Relaxed structures from a DFT study of Mn at the Σ3 (112)[1-10] symmetric tilt grain boundary in fcc Ir

They can include metastable forms and reference structures, such as a clean host or a free molecule. Learned potentials proposed many of the starting structures, and made any amorphous part.

A bicrystal and its third vector (Ir127Mn, net moment 3.1 μB), relaxed in r2SCAN:
128
Lattice="5.4376 6.6597 0.0012 -5.4376 6.6597 0.0011 0.0001 0.0043 25.5563" pbc="T T T"
Ir -0.683 1.607 0.54
Ir -3.4 8.263 0.54
Ir -0.682 8.263 0.539
Ir 2.038 8.267 0.541
Ir -4.763 6.098 1.371
Ir -2.041 6.098 1.374
Ir 0.681 6.098 1.373
Ir 3.396 6.097 1.374
Ir -0.68 3.862 2.016
Ir 2.038 3.859 2.002
Ir -0.683 10.519 2.002
Ir 2.036 10.521 2.017
Ir 0.678 1.661 2.839
Ir -2.041 8.325 2.843
Ir 0.677 8.321 2.839
Ir 3.396 8.322 2.844
Ir -3.402 6.1 3.694
Ir -0.68 6.1 3.694
Ir 2.037 6.096 3.702
Ir 4.756 6.096 3.701
Ir -2.041 3.886 4.394
Ir 0.674 3.879 4.384
Ir -2.041 10.539 4.395
Ir 0.682 10.539 4.384
Ir -0.68 1.668 5.218
Ir -3.398 8.33 5.217
Ir -0.685 8.33 5.215
Ir 2.035 8.327 5.219
Ir -4.76 6.114 6.039
Ir -2.041 6.105 6.029
Ir 0.678 6.114 6.04
Ir 3.396 6.101 6.045
Ir -0.678 3.881 6.741
Ir 2.034 10.541 6.743
Ir 2.036 3.877 6.755
Ir -0.681 10.536 6.755
Ir 0.687 1.676 7.563
Ir -2.041 8.333 7.57
Ir 0.669 8.336 7.563
Ir 3.396 8.319 7.567
Ir -3.403 6.115 8.386
Ir -0.68 6.115 8.386
Ir 2.039 6.106 8.395
Ir 4.754 6.106 8.394
Ir -2.041 3.894 9.08
Ir 0.665 3.898 9.082
Mn -2.041 10.553 9.084
Ir 0.69 10.558 9.082
Ir -0.683 1.668 9.938
Ir -3.399 8.33 9.933
Ir -0.683 8.33 9.932
Ir 2.038 8.328 9.939
Ir -4.768 6.126 10.762
Ir -2.041 6.132 10.762
Ir 0.686 6.126 10.763
Ir 3.396 6.135 10.768
Ir -0.678 3.89 11.405
Ir 2.047 3.899 11.388
Ir 2.033 10.55 11.406
Ir -0.692 10.559 11.387
Ir 0.676 1.726 12.234
Ir -2.041 8.393 12.226
Ir 0.679 8.386 12.234
Ir 3.396 8.392 12.236
Ir -2.041 5.067 13.309
Ir 0.678 5.067 13.31
Ir 3.396 5.066 13.305
Ir 0.677 11.727 13.31
Ir -3.401 7.23 14.148
Ir -0.681 7.23 14.146
Ir 2.039 7.233 14.152
Ir 4.754 7.233 14.152
Ir -2.041 2.81 14.777
Ir 0.679 2.81 14.781
Ir -2.041 9.468 14.778
Ir 0.677 9.47 14.781
Ir -3.401 5.007 15.611
Ir -0.681 5.007 15.611
Ir 2.037 5.004 15.612
Ir -0.682 11.664 15.612
Ir -4.759 7.233 16.473
Ir -2.041 7.232 16.473
Ir 0.677 7.233 16.472
Ir 3.397 7.232 16.473
Ir -0.682 2.791 17.162
Ir 2.038 2.79 17.162
Ir -0.682 9.449 17.162
Ir 2.037 9.451 17.164
Ir -2.041 5.001 17.987
Ir 0.678 5.001 17.988
Ir 3.397 5.001 17.987
Ir 0.678 11.661 17.988
Ir -3.401 7.216 18.812
Ir -0.681 7.216 18.811
Ir 2.037 7.217 18.81
Ir 4.756 7.217 18.81
Ir -2.041 2.792 19.517
Ir 0.678 2.79 19.518
Ir 0.678 9.45 19.518
Ir -2.041 9.45 19.518
Ir -3.401 5.006 20.337
Ir -0.681 5.006 20.337
Ir 2.037 5.006 20.338
Ir -0.682 11.666 20.338
Ir -4.759 7.217 21.166
Ir -2.041 7.217 21.165
Ir 0.677 7.217 21.165
Ir 3.397 7.217 21.165
Ir -0.681 2.775 21.854
Ir 2.037 2.775 21.855
Ir -0.682 9.435 21.855
Ir 2.037 9.435 21.855
Ir -2.041 5 22.714
Ir 0.677 5.001 22.714
Ir 3.397 5.001 22.712
Ir 0.678 11.661 22.714
Ir -3.401 7.198 23.55
Ir -0.682 7.198 23.548
Ir 2.038 7.199 23.549
Ir 4.755 7.199 23.549
Ir -2.041 2.776 24.18
Ir 0.678 2.775 24.18
Ir -2.041 9.436 24.18
Ir 0.678 9.435 24.18
Ir -3.401 4.943 25.016
Ir -0.681 4.943 25.016
Ir 2.038 4.943 25.015
Ir -0.682 11.603 25.015

A bicrystal and its third vector (Ir63Mn, net moment 3.2 μB), relaxed in r2SCAN:
64
Lattice="5.4376 0 -0.0001 2.7188 6.6597 0.0016 -0.0003 0.0063 25.5473" pbc="T T T"
Ir 2.039 1.607 0.544
Ir 4.758 1.607 0.544
Ir 3.399 6.101 1.375
Ir 6.118 6.097 1.375
Ir 2.041 3.862 2.016
Ir 4.756 3.862 2.016
Ir 0.68 1.664 2.847
Ir 3.399 1.662 2.844
Ir 4.759 6.099 3.7
Ir 7.476 6.099 3.7
Ir 3.399 3.886 4.389
Ir 6.118 3.878 4.395
Ir 2.041 1.671 5.222
Ir 4.757 1.671 5.222
Ir 3.399 6.104 6.038
Ir 6.118 6.108 6.047
Ir 2.035 3.88 6.754
Ir 4.763 3.88 6.754
Ir 3.399 1.675 7.569
Ir 6.118 1.685 7.572
Ir 4.758 6.109 8.39
Ir 7.478 6.109 8.39
Ir 3.399 3.896 9.085
Mn 6.118 3.896 9.087
Ir 2.042 1.662 9.934
Ir 4.755 1.662 9.934
Ir 3.399 6.115 10.747
Ir 6.118 6.129 10.763
Ir 2.026 3.889 11.395
Ir 4.771 3.888 11.396
Ir 3.399 1.723 12.231
Ir 6.117 1.73 12.222
Ir 3.398 5.076 13.298
Ir 6.117 5.074 13.301
Ir 2.036 0.577 14.146
Ir 4.76 0.577 14.146
Ir 3.398 2.816 14.775
Ir 6.117 2.817 14.772
Ir 4.757 5.011 15.605
Ir 7.476 5.011 15.605
Ir 0.679 0.577 16.467
Ir 3.398 0.58 16.467
Ir 2.038 2.796 17.157
Ir 4.758 2.796 17.157
Ir 3.398 5.007 17.981
Ir 6.117 5.007 17.982
Ir 2.039 0.562 18.805
Ir 4.757 0.563 18.805
Ir 3.398 2.797 19.511
Ir 6.117 2.796 19.512
Ir 4.757 5.012 20.331
Ir 7.477 5.012 20.331
Ir 0.679 0.563 21.158
Ir 3.398 0.563 21.16
Ir 2.039 2.781 21.85
Ir 4.757 2.781 21.85
Ir 3.398 5.007 22.707
Ir 6.117 5.006 22.708
Ir 2.039 0.544 23.542
Ir 4.758 0.544 23.542
Ir 3.398 2.782 24.175
Ir 6.117 2.781 24.175
Ir 2.039 4.949 25.01
Ir 4.757 4.949 25.01

A bicrystal and its third vector (Ir31Mn, net moment 3.4 μB), relaxed in r2SCAN:
32
Lattice="2.7188 0 -0.0001 0 6.6597 0.0038 -0.0008 0.0145 25.5146" pbc="T T T"
Ir 2.037 1.607 0.548
Ir 0.677 6.099 1.375
Ir 2.036 3.861 2.027
Ir 0.677 1.661 2.85
Ir 2.037 6.098 3.7
Ir 0.677 3.883 4.396
Ir 2.036 1.671 5.223
Ir 0.677 6.097 6.047
Ir 2.037 3.881 6.772
Ir 0.677 1.687 7.567
Ir 2.036 6.104 8.387
Mn 0.677 3.902 9.081
Ir 2.036 1.67 9.922
Ir 0.677 6.14 10.739
Ir 2.036 3.903 11.358
Ir 0.677 1.747 12.204
Ir 0.677 5.092 13.266
Ir 2.036 0.592 14.119
Ir 0.676 2.833 14.748
Ir 2.036 5.024 15.574
Ir 0.676 0.591 16.438
Ir 2.036 2.809 17.128
Ir 0.676 5.021 17.952
Ir 2.036 0.576 18.777
Ir 0.676 2.81 19.483
Ir 2.036 5.025 20.301
Ir 0.676 0.577 21.131
Ir 2.036 2.795 21.821
Ir 0.676 5.02 22.678
Ir 2.036 0.558 23.513
Ir 0.676 2.796 24.147
Ir 2.035 4.963 24.981
